DFT results

LAK on r2SCAN geometries gives an O atom (bonded to 1 In, 1 Ga and 2 Zn; 2.94 Å from the defect) at an O vacancy holding one H (charge -1; as H on metal; the missing O was bonded to 1 Ga and 2 Zn; nearest metals Zn at 1.6 Å, Ga at 1.7 Å, Zn at 2.1 Å, Zn at 2.8 Å and Zn at 3.7 Å) in low-density a-InGaZnO4 model with ρ = 5.24 g·cm⁻³ (remark: such values missed their lab check; a learned potential made the glass; it may ionize in a larger cell; metals trap two of the electrons, and in HSE06 such forms are almost never as stable as charge +1; the sign means little, as η is near 1) a nuclear quadrupole coupling constant C_Q of ¹⁷O of 3.30 MHz.